First-principles data

HgWO$_{4}$ (space group C2/c), Ga replacing Hg, substitution level 1/4; r²SCAN; cell parameter a 11.45 Å; cell length b 5.976 Å; length of lattice vector c 5.094 Å; mean distance between the dopant and its 2 nearest neighbours 1.923 Å; volumetric strain based on volume per atom -4.672 %